| Crystal | Space group | Method | Remark | Result |
|---|---|---|---|---|
| orthorhombic ordered Mg0.75Cd0.25Te0.5S0.5 | Cmm2 | LDA | - | hole mass (harmonic mean over directions) 0.462 m_e; shear modulus (Hill average) 14.97 GPa; Young's modulus (Hill average) 40.80 GPa; highest zone-centre vibration of the computed cell 325.6 cm⁻¹; energy of mixing from Mg3CdTe4 and Mg3CdS4 in the P-43m structure 42.94 meV/atom; Poisson's ratio (Hill average) 0.363 |
| YPdP | F-43m | TM | - | hole mass (harmonic mean over directions) 0.157 m_e |
| tetragonal Pb4F4I3Br | I4mm | rVV10 | - | hole mass (harmonic mean over directions) 0.792 m_e; shear modulus (Hill average) 13.13 GPa; Young's modulus (Hill average) 34.05 GPa; Poisson's ratio (Hill average) 0.296 |
| monoclinic In3Bi3S2Se2Te5 | Cm | r²SCAN+D3(BJ) | - | hole mass (harmonic mean over directions) 0.511 m_e; energy of mixing from Bi6S2Se2Te5 and In6S2Se2Te5 in the C2/m structure 11.57 meV/atom |
| monoclinic Pb2ZnO2I2 | C2/m | r²SCAN+rVV10 | - | hole mass (harmonic mean over directions) 0.884 m_e |
| AcScWO6 | P312 | r²SCAN | - | hole mass (harmonic mean over directions) 0.981 m_e |
| hexagonal Cd6SeS5 | P-62m | r²SCAN | doubtful | hole mass (harmonic mean over directions) 0.492 m_e |
| monoclinic BeZnCdTe3 | Cc | HISS | - | hole mass (harmonic mean over directions) 0.333 m_e; shear modulus (Hill average) 26.61 GPa; Young's modulus (Hill average) 68.11 GPa; highest zone-centre vibration of the computed cell 452.0 cm⁻¹; energy of mixing from BeCd2Te3 and BeZn2Te3 in the Cc structure 3.468 meV/atom; Poisson's ratio (Hill average) 0.280 |
| hexagonal RbBaAs | P63/mmc | r²SCAN | - | hole mass (harmonic mean over directions) 0.236 m_e |
| monoclinic Cs3Bi3Te2SSe3 | Cm | HISS | doubtful | hole mass (harmonic mean over directions) 1.082 m_e |
| cubic ordered Ba0.5Ca0.5Y2O4 | F-43m | HSE06 | - | hole mass (harmonic mean over directions) 1.682 m_e; energy of mixing from BaY2O4 and CaY2O4 in the Fd-3m structure 10.09 meV/atom |
| trigonal Hf2P2Se | P-3m1 | r²SCAN | - | hole mass (harmonic mean over directions) 0.204 m_e |
| orthorhombic ordered GaP0.4As0.6 | Imm2 | GGA-PBEsol | - | hole mass (harmonic mean over directions) 0.142 m_e; shear modulus (Hill average) 47.01 GPa; Young's modulus (Hill average) 116.7 GPa; Poisson's ratio (Hill average) 0.241; Vickers hardness (empirical estimate) 7.099 GPa |
| monoclinic YGaI4 | C2/m | r²SCAN+rVV10 | - | hole mass (harmonic mean over directions) 0.508 m_e |
| In2Ga2AlAs2P3 | Cm | GGA-PBEsol | - | hole mass (harmonic mean over directions) 0.154 m_e; shear modulus (Hill average) 38.88 GPa; Young's modulus (Hill average) 98.73 GPa; highest zone-centre vibration of the computed cell 419.0 cm⁻¹; energy of mixing from In2Ga2AlP5 and In2Ga2AlAs5 in the Imm2 structure 3.023 meV/atom; Poisson's ratio (Hill average) 0.270 |
| orthorhombic ordered Ba0.5Sr0.5S0.25Se0.75 | Pmmm | GGA-PBEsol | - | hole mass (harmonic mean over directions) 0.462 m_e; shear modulus (Hill average) 26.29 GPa; Young's modulus (Hill average) 65.79 GPa; highest zone-centre vibration of the computed cell 210.0 cm⁻¹; energy of mixing from Ba4SSe3 and Sr4SSe3 in the Pmmm structure 23.33 meV/atom; Poisson's ratio (Hill average) 0.251 |